Calculated properties

- In4Ga4SeSTe6 [Pm]: vdW-DF-C09 N(E) within ~0.4 eV of EF 0.390 states/eV per atom
- Mg4Rh2PtAu [R-3m], (10-10) surface, 3.8 Å film: BEEF-vdW (remark: doubtful: it includes the strain energy of another functional's geometry) surface energy σ 1.48 J m⁻²
- triclinic GaAuBrI3 [P1], atomically thin sheet, 1 ML: LDA (remark: doubtful) ionization potential (IP) 6.47 eV
- Ti3Ga2O [P4132], Pb substituting for Ga, 1 in 8: vdW-DF2 N(E) within ~0.4 eV of EF 0.453 states/eV per atom